Computed values

## ScRu [Pm3̄m], in the ScPt lattice
DFT-r2SCAN results
elastic constant C44: 32.08 GPa
Poisson's ratio (Hill average): 0.317
longitudinal speed of sound in a polycrystal: 4.939 km/s
transverse speed of sound in a polycrystal: 2.555 km/s
elastic Debye temperature: 326.4 K

## ZnPbPAs [P3m1], on the lattice of ZnSnPAs
DFT-PBEsol results
elastic constant C44: 12.31 GPa

## HfAlC₂ [R3̄m]
SevenNet-0 (machine-learned potential) results
elastic constant C44: 89.83 GPa
Poisson's ratio (Hill average): 0.284
longitudinal speed of sound in a polycrystal: 6.526 km/s
transverse speed of sound in a polycrystal: 3.586 km/s
elastic Debye temperature: 533.4 K

## CdHgZnSe₃ [P3m1]
DFT-PBE results
remark: doubtful
elastic constant C44: 14.91 GPa
Poisson's ratio (Hill average): 0.345
longitudinal speed of sound in a polycrystal: 3.345 km/s
transverse speed of sound in a polycrystal: 1.625 km/s
elastic Debye temperature: 179.0 K

## ScGaN2 [P4/mmm], on the lattice of ScAlN2
DFT-PBEsol results
elastic constant C44: 162.7 GPa

## AlPd6Au [P4/mmm]
EAM (force field) results
elastic constant C44: 59.82 GPa

## Mg₃Al₂S₆ [R3]
SevenNet-l3i5 (machine-learned potential) results
elastic constant C44: 17.15 GPa
Poisson's ratio (Hill average): 0.290
longitudinal speed of sound in a polycrystal: 5.545 km/s
transverse speed of sound in a polycrystal: 3.015 km/s
elastic Debye temperature: 349.0 K

## InI [Pm3̄m]
DFT-PBE results
elastic constant C44: 4.40 GPa
Poisson's ratio (Hill average): 0.344
longitudinal speed of sound in a polycrystal: 2.206 km/s
transverse speed of sound in a polycrystal: 1.074 km/s
elastic Debye temperature: 107.1 K